Computed values

| compound | symmetry | functional | result |
|---|---|---|---|
| K2NaCaBr5 | Cmc21 | r²SCAN+rVV10 | modulus of the calcium nuclear quadrupole coupling e²Qq/h 1.17 MHz; highest nuclear quadrupole resonance frequency of calcium 0.227 MHz |
| LiBiO2 | P4/nmm | r²SCAN+rVV10 | modulus of the bismuth nuclear quadrupole coupling e²Qq/h 846 MHz; highest nuclear quadrupole resonance frequency of bismuth 141 MHz |
| GdCrI6 | C2 | r²SCAN+U+rVV10 | modulus of the chromium nuclear quadrupole coupling e²Qq/h 2.05 MHz; highest nuclear quadrupole resonance frequency of chromium 1.05 MHz |
| MgMnSe2 | R-3m | r²SCAN | modulus of the manganese nuclear quadrupole coupling e²Qq/h 0.317 MHz; highest nuclear quadrupole resonance frequency of manganese 0.094 MHz; Se-site V_zz -0.23 ×10²¹ V/m²; η of the EFG at Se 0.63 |
| SrPdBi | P-6m2 | r²SCAN+rVV10 | modulus of the palladium nuclear quadrupole coupling e²Qq/h 158 MHz; highest nuclear quadrupole resonance frequency of palladium 47.3 MHz; Bi-site V_zz 21.0 ×10²¹ V/m²; η of the EFG at Bi 0.00; modulus of the bismuth nuclear quadrupole coupling e²Qq/h 215 MHz; highest nuclear quadrupole resonance frequency of bismuth 35.8 MHz |
| GaHo4S9Sb | Aea2, No. 41 | r²SCAN | modulus of the antimony nuclear quadrupole coupling e²Qq/h 334 MHz; highest nuclear quadrupole resonance frequency of antimony 93.7 MHz |
| As2Fr2InK | Ibam, No. 72 | r²SCAN+rVV10 | modulus of the arsenic nuclear quadrupole coupling e²Qq/h 120 MHz; highest nuclear quadrupole resonance frequency of arsenic 60.1 MHz |
| Sb2SrZr | R3m, No. 160 | r²SCAN+rVV10 | modulus of the zirconium nuclear quadrupole coupling e²Qq/h 15.1 MHz; highest nuclear quadrupole resonance frequency of zirconium 4.54 MHz |
| Cs2O8PdS2 | P-1, No. 2 | r²SCAN | modulus of the sulfur nuclear quadrupole coupling e²Qq/h 5.01 MHz; highest nuclear quadrupole resonance frequency of sulfur 2.73 MHz |
| LiCuRhF6 | C2/c | r²SCAN+U | modulus of the copper nuclear quadrupole coupling e²Qq/h 148 MHz; highest nuclear quadrupole resonance frequency of copper 76.9 MHz; Rh-site V_zz -2.23 ×10²¹ V/m²; η of the EFG at Rh 0.16 |
| Cs2I6InTl3 | C2/m, No. 12 | r²SCAN+rVV10 | modulus of the indium nuclear quadrupole coupling e²Qq/h 32.1 MHz; highest nuclear quadrupole resonance frequency of indium 5.33 MHz |
| CuMn2Zr3 | P4/mmm, No. 123 | r²SCAN | modulus of the copper nuclear quadrupole coupling e²Qq/h 5.67 MHz; highest nuclear quadrupole resonance frequency of copper 2.83 MHz |
| AuBiCa4O | I4mm, No. 107 | r²SCAN+rVV10 | modulus of the oxygen nuclear quadrupole coupling e²Qq/h 1.12 MHz; highest nuclear quadrupole resonance frequency of oxygen 0.337 MHz |
| NaLaP4O12 | P21/c | r²SCAN | modulus of the lanthanum nuclear quadrupole coupling e²Qq/h 48.7 MHz; highest nuclear quadrupole resonance frequency of lanthanum 9.65 MHz |
| Hf2TiNiRh2Al3 | Amm2 | r²SCAN | modulus of the titanium nuclear quadrupole coupling e²Qq/h 14.3 MHz; highest nuclear quadrupole resonance frequency of titanium 3.05 MHz; Ni-site V_zz 3.98 ×10²¹ V/m²; η of the EFG at Ni 0.06; modulus of the nickel nuclear quadrupole coupling e²Qq/h 15.6 MHz; highest nuclear quadrupole resonance frequency of nickel 7.80 MHz |
| CaCsS4Ta | P2_1/m, No. 11 | r²SCAN+rVV10 | modulus of the calcium nuclear quadrupole coupling e²Qq/h 1.93 MHz; highest nuclear quadrupole resonance frequency of calcium 0.401 MHz; Ta-site V_zz -10.3 ×10²¹ V/m²; η of the EFG at Ta 0.67; modulus of the tantalum nuclear quadrupole coupling e²Qq/h 793 MHz; highest nuclear quadrupole resonance frequency of tantalum 162 MHz |
| Bi2BrNdO4 | P4/mmm, No. 123 | r²SCAN | modulus of the oxygen nuclear quadrupole coupling e²Qq/h 4.62 MHz; highest nuclear quadrupole resonance frequency of oxygen 1.25 MHz; Br-site V_zz 1.64 ×10²¹ V/m²; η of the EFG at Br 0.00; modulus of the bromine nuclear quadrupole coupling e²Qq/h 12.2 MHz; highest nuclear quadrupole resonance frequency of bromine 6.12 MHz |
| K2Sc2US6 | C2/m | r²SCAN+rVV10 | modulus of the scandium nuclear quadrupole coupling e²Qq/h 2.60 MHz; highest nuclear quadrupole resonance frequency of scandium 0.551 MHz |
| BaCaSe4Sr2 | P2/m, No. 10 | r²SCAN+rVV10 | modulus of the calcium nuclear quadrupole coupling e²Qq/h 0.263 MHz; highest nuclear quadrupole resonance frequency of calcium 0.056 MHz |
| V2MnIr2CuAl2 | P-4m2 | r²SCAN | modulus of the copper nuclear quadrupole coupling e²Qq/h 2.99 MHz; highest nuclear quadrupole resonance frequency of copper 1.49 MHz; Al-site V_zz 0.63 ×10²¹ V/m²; η of the EFG at Al 0.90; modulus of the aluminum nuclear quadrupole coupling e²Qq/h 2.25 MHz; highest nuclear quadrupole resonance frequency of aluminum 0.605 MHz |
| CsK2AlF6 | P21/c | r²SCAN | modulus of the potassium nuclear quadrupole coupling e²Qq/h 3.17 MHz; highest nuclear quadrupole resonance frequency of potassium 1.70 MHz; Al-site V_zz -0.24 ×10²¹ V/m²; η of the EFG at Al 0.93; modulus of the aluminum nuclear quadrupole coupling e²Qq/h 0.849 MHz; highest nuclear quadrupole resonance frequency of aluminum 0.227 MHz |
| Br2OTa | C2/m, No. 12 | r²SCAN+rVV10 | modulus of the oxygen nuclear quadrupole coupling e²Qq/h 1.03 MHz; highest nuclear quadrupole resonance frequency of oxygen 0.309 MHz |
| BiIn2Ti5 | I4/mmm, No. 139 | r²SCAN | modulus of the bismuth nuclear quadrupole coupling e²Qq/h 16.3 MHz; highest nuclear quadrupole resonance frequency of bismuth 2.70 MHz |
| AsAuRb2 | Cmcm, No. 63 | r²SCAN+rVV10 | modulus of the arsenic nuclear quadrupole coupling e²Qq/h 77.0 MHz; highest nuclear quadrupole resonance frequency of arsenic 38.5 MHz |
| SrSO3 | Pnma | r²SCAN | modulus of the sulfur nuclear quadrupole coupling e²Qq/h 34.2 MHz; highest nuclear quadrupole resonance frequency of sulfur 17.1 MHz |
| Al2Ge2O7 | C2/m | r²SCAN | modulus of the germanium nuclear quadrupole coupling e²Qq/h 23.5 MHz; highest nuclear quadrupole resonance frequency of germanium 3.86 MHz |
| As2MnV | P-3m1, No. 164 | r²SCAN | modulus of the manganese nuclear quadrupole coupling e²Qq/h 26.9 MHz; highest nuclear quadrupole resonance frequency of manganese 8.06 MHz; As-site V_zz 1.22 ×10²¹ V/m²; η of the EFG at As 0.42; modulus of the arsenic nuclear quadrupole coupling e²Qq/h 9.14 MHz; highest nuclear quadrupole resonance frequency of arsenic 4.70 MHz |
| Pr2MgGe2 | P4/mbm | r²SCAN | modulus of the germanium nuclear quadrupole coupling e²Qq/h 42.3 MHz; highest nuclear quadrupole resonance frequency of germanium 6.52 MHz |
| C6H2O2Br4 | P2_1/c, No. 14 | r²SCAN+rVV10 | modulus of the oxygen nuclear quadrupole coupling e²Qq/h 9.77 MHz; highest nuclear quadrupole resonance frequency of oxygen 2.66 MHz |
| As2BaLiRh2 | P-3m1, No. 164 | r²SCAN | modulus of the arsenic nuclear quadrupole coupling e²Qq/h 36.3 MHz; highest nuclear quadrupole resonance frequency of arsenic 18.1 MHz |
| Ba2Sn15Sr2 | R-3m, No. 166 | r²SCAN | modulus of the strontium nuclear quadrupole coupling e²Qq/h 24.3 MHz; highest nuclear quadrupole resonance frequency of strontium 4.05 MHz |
| AsGaS2Y4 | P2/m, No. 10 | r²SCAN | modulus of the arsenic nuclear quadrupole coupling e²Qq/h 18.0 MHz; highest nuclear quadrupole resonance frequency of arsenic 9.26 MHz |